First-principles data

Ti5Si3 on ZnSe(110); DFT-r2SCAN; interface energy 0.78 J/m²
crystalline Ni3Ti on amorphous ZrO2 with 7 O/nm² between them; DFT-r2SCAN (remark: a learned potential made the glass); work function of the parted electrode 4.764 eV; unrelaxed work of separation 4.112 J/m²
ZrC(100) on top of LaOF(001); r2SCAN+rVV10 with HSE06 band edges (remark: this method failed a lab check: a barrier's change between two metals on one substrate); electron barrier 2.77 eV; hole barrier 3.62 eV
monoclinic Al₂O₃(100)/LaYO₃(100) heterojunction; r2SCAN+rVV10 with HSE06 band edges; valence offset (film less substrate) -0.52 eV; conduction offset (film less substrate) -0.24 eV
Zn0.8125Mg0.1875S0.1875Se0.8125/GaAs on Ge(110); HSE06 with spin–orbit coupling (remark: this method failed a lab check: barrier for electrons); electron barrier from the first layer into the second -0.089 eV
Au(111) on TiO2-terminated SrTiO₃(001) (cubic perovskite structure); r2SCAN+rVV10; spacing 2.54 Å
RuO₂(100) on top of GaBO₃(10-11); r2SCAN+rVV10 with HSE06 band edges (remark: this method failed a lab check: a barrier's change between two metals on one substrate); electron barrier 3.26 eV; hole barrier 3.05 eV
BaZnOS(010) grown on AlF₃(11-20); r2SCAN+rVV10; work of separation 0.69 J/m²; shortest distance across 2.48 Å; interface dipole -1.23 eV
Cd₂SeTe(001) covered by Ba; r2SCAN with HSE06 band edges (remark: this method failed a lab check: a barrier's change between two contacts on one III–V crystal; this method failed a lab check: a barrier's change between two nitrides or other such compounds on Si or Ge); electron barrier -0.23 eV; hole barrier 1.33 eV
InGaP₂(110) covered by Ti₂AlC; DFT-r2SCAN; interface energy -0.32 J/m²
Mo0.5W0.5Te2 on PtSe2; r2SCAN+rVV10 with HSE06 band edges; electron barrier from the lower sheet into the upper 0.327 eV
R-3c LaAlO3(0001) on Fm-3m Li2O(111); r2SCAN+rVV10 with HSE06 band edges; valence offset (film less substrate) -1.70 eV; conduction offset (film less substrate) -3.12 eV